Crystal  Symmetry  System  Theory  Spread of the adsorption energy of OOH over BEEF-vdW's ensemble [eV]
BaSn2  P-3m1  (01-11) surface  the study of adsorption in BEEF-vdW (on RPBE's structures)  0.39